DFT results

| formula | system | theory | remark | result |
|---|---|---|---|---|
| a-HfO2 (6.7 OH/nm²) bearing O-MoH(C5H5)2* formed by O-H* + Cp2MoH2 → O-MoH(C5H5)2* + H2 | reaction MoH(C5H5)2* + H2 → MoH2(C5H5)2* + H* (with that H on an atom that held the fragment), A = 1.19 nm² per cell | HSE06-D3(BJ)//r²SCAN+rVV10 | not checked against measurements; one patch of a glass that a learned potential made; the saddle may be that of another motion | ΔE_TS (vs. separated reactants) 1.01 eV |
| dimerized Si(100)-(2×1) slab bearing one NH2 per dimer along one side of the row and one H per dimer along the other | MoO2Cl2 adsorbed on a full inhibitor layer of butanethiol (bound by BuSH + NH2* → C4H9S* + NH3; 3.4 per nm²), less one molecule per cell,, A = 1.18 nm² per cell | transition-state theory on rev-vdW-DF2//r²SCAN+rVV10 | not checked against measurements; with estimated vibrations | Arrhenius desorption activation energy of the intact molecule at 400 °C 1.00 eV; log10 of the molecular desorption rate constant in s⁻¹ at 250 °C 6.5; log10 of the molecular desorption rate constant in s⁻¹ at 400 °C 8.7; log10 of the molecular desorption rate constant in s⁻¹ at 550 °C 10.0 |
| α-cristobalite SiO2(101) at a coverage of 4.9 Cl nm⁻² | reaction Cl* + Hf(MeCp)2Me(OMe) → OMe* + Hf(MeCp)2MeCl (Hf(MeCp)2Me(OMe) = methoxo(methyl)bis(methylcyclopentadienyl)hafnium), 1.63 nm² surface unit cell, gas-phase pressure of 10 Pa | transition-state theory on r²SCAN+rVV10 | this method missed its lab check on sticking probabilities; a higher saddle may lie on the way; an unconfirmed saddle; from a constrained structure, not a true saddle | k_B T² d ln k/dT for the reaction from the adsorbed state at 250 °C 0.89 eV; log10(A / s⁻¹) for the reaction from the adsorbed state at 250 °C 10.2; log10(k/s⁻¹) from the adsorbed state at 250 °C 1.6; log10 of the backward rate constant (s⁻¹) at 250 °C -2.6; log10 of the probability of reaction per gas-surface collision at 250 °C -11.6 |
| OH-terminated amorphous Al2O3 (7.2 OH nm⁻²) | reaction O-[C3H9Si]* + InMe3 → O-InMe2* + [C3H9Si]Me (InMe3 = trimethylindium) at a full inhibitor layer of (dimethylamino)trimethylsilane (bound by SiMe3(NMe2) + H* → SiC3H9* + C2H7N; 2.7 per nm²), 1.11 nm² surface unit cell, gas-phase pressure of 10 Pa | transition-state theory on HSE06-D3(BJ)//r²SCAN+rVV10 | not checked against measurements; one patch of a glass that a learned potential made; the slab has a lower form; with estimated vibrations | log10(k/s⁻¹) from the adsorbed state at 250 °C -7.0 |
| NH2/NH-terminated amorphous Si3N4 (4.3 NH2/nm², 4.3 NH/nm²) | reaction N-H* + HfCl4 → N-HfCl3* + HCl at a full inhibitor layer of phenol (bound by phenol → C6H5O* + H*; 1.7 per nm²), less one molecule per cell,, A = 1.16 nm² per cell | HSE06-D3(BJ)//r²SCAN+rVV10 | not checked against measurements; its edge-sharing tetrahedra may be unusually reactive; one patch of a glass that a learned potential made; the slab has a lower form | ΔE_TS (vs. separated reactants) -1.92 eV; activation barrier from the adsorbed state 0.32 eV; E_TS(inhibited) − E_TS(uninhibited), each at its best site -0.42 eV; overall energy change of reaction from isolated reactants to isolated products -1.04 eV |
| clean Cu(111) | H2O adsorbed on a full inhibitor layer of 1,2,4-triazole (bound by triazole → C2H2N3* + ½ H2; 5.4 per nm²), 1.48 nm² surface unit cell, gas-phase pressure of 10 Pa | transition-state theory on r²SCAN+rVV10 | this method missed its lab check on layers' densities and losses; includes a rearrangement of the surface | log10 of the equilibrium fractional coverage by the intact molecule at 250 °C, ignoring reactions -9.1 |
| bare TiN(100) surface | reaction AlHMe2 → C2H6Al* + H* (by C-H scission, on the surface's metal atoms; AlHMe2 = hydridodimethylaluminium) at a full inhibitor layer of aniline (bound by aniline → C6H6N* + ½ H2; 4.5 per nm²), 1.78 nm² surface unit cell, gas-phase pressure of 10 Pa | transition-state theory on r²SCAN+rVV10 | not checked against measurements; an unconfirmed saddle; assumes that the H is carried off; other bonds change too; with estimated vibrations | log10 of the net rate per site in s⁻¹ at 150 °C, ignoring competing reactions -22.8; log10 of the net rate per site in s⁻¹ at 250 °C, ignoring competing reactions -18.9; log10 of the net rate per site in s⁻¹ at 350 °C, ignoring competing reactions -16.2 |
| Si0.5Ge0.5(100) with Si-OH and Ge-H on every dimer, zigzagging between the two sides of the row | reaction O-H* + MoCl5 → O-MoCl4* + HCl at a full inhibitor layer of (dimethylamino)trimethylsilane (bound by SiMe3(NMe2) + H* → SiC3H9* + C2H7N; 3.3 per nm²), less one molecule per cell,, A = 1.22 nm² per cell | optB88-vdW//r²SCAN+rVV10 | not checked against measurements; an electron may have moved between the precursor and the surface; one random arrangement of the alloy | ΔE_TS (vs. separated reactants) -0.33 eV; activation barrier from the adsorbed state 0.98 eV; E_TS(inhibited) − E_TS(uninhibited), each at its best site 0.68 eV |